Simulation summary

trigonal NaSnVCl₆ (#163)
functional: r2SCAN+U+rVV10
electrons per atom (filled shells, Sn 5s): 1.9
band centre from the valence band top (filled shells, Sn 5s): -4.70 eV
electrons per atom (filled shells, Sn 5p): 1.3
electrons per atom (filled shells, V 3d): 3.4
band centre from the valence band top (filled shells, V 3d): -2.27 eV
electrons per atom (filled shells, Cl 3p): 5.5

Sc5Pd2Al4 (Pbam)
functional: r2SCAN
mean Bader charge (Sc): 1.44 e
mean Bader charge (Pd): -2.04 e
mean Bader charge (Al): -0.78 e

hexagonal HfZrN₂ (#194)
functional: r2SCAN
absorption of a small sphere in water (400 to 700 nm): 23 μm²/μm³
absorption of a small sphere in water (700 to 1350 nm): 2.4 μm²/μm³

VPd6Ag (P4/mmm)
functional: r2SCAN
volume: 14.9 Å³/atom

Li3In(AsO4)2 (C2/m)
functional: r2SCAN
formation energy: -1.85 eV/atom

tetragonal BaRhSn₃ (#107)
functional: r2SCAN
plasma frequency: 3.64 eV
rms Fermi velocity: 6.03 ×10⁵ m/s
resistivity times mean free path: 23.8 ×10⁻¹⁶ Ω m²
lowest plasma frequency: 3.40 eV
highest plasma frequency: 4.06 eV
resistivity times mean free path along best axis: 19.1 ×10⁻¹⁶ Ω m²

TlWBr3Cl3 (Cm)
functional: r2SCAN+U+rVV10
energy above hull: 39 meV/atom
density: 4.90 g/cm³

Nd₂Ir₂O₇ pyrochlore
functional: r2SCAN
mean Bader basin volume (Nd): 15.7 Å³
mean Bader basin volume (Ir): 12.9 Å³
mean Bader basin volume (O): 11.9 Å³

cubic PuRh₃ (#221)
functional: r2SCAN
mean Bader charge (Pu): 1.33 e
mean Bader charge (Rh): -0.44 e

orthorhombic La₃RuAu (#62)
functional: r2SCAN
resistivity times mean free path along worst axis: 39.7 ×10⁻¹⁶ Ω m²

rhombohedral KMg₄As₃ (#166)
functional: r2SCAN
r2SCAN gap without the coupling: 1.38 eV

WOF4 (I4)
functional: r2SCAN+rVV10
field gradient Vzz (W): 16.5 ×10²¹ V/m²
field gradient's asymmetry (W): 0.00
field gradient Vzz (O): 1.15 ×10²¹ V/m²
field gradient's asymmetry (O): 0.00
quadrupole coupling size (O): 0.714 MHz
highest NQR line (O): 0.214 MHz

tetragonal Y₂ZrP₃ (#139)
functional: r2SCAN
elastic constant (C11): 196 GPa
elastic constant (C12): 85.6 GPa
elastic constant (C13): 32.1 GPa
elastic constant (C33): 255 GPa
elastic constant (C44): 57.0 GPa
elastic constant (C66): 106 GPa

triclinic Ca₃Fe₂Mo₂O₁₂ (#1)
functional: r2SCAN+U
electron mass (at 6° from [111]): 1.1 m_e
electron mass (at 14° from [01−1]): 3.8 m_e
electron mass (at 17° from [1−10]): 8.5 m_e

tetragonal Cr₂Ni₉Zn (#123)
functional: r2SCAN
states at the Fermi level: 1.06 per eV per atom

orthorhombic C₃H₈CoN₂O₆ (#19)
functional: r2SCAN+U+rVV10
formation energy: -0.78 eV/atom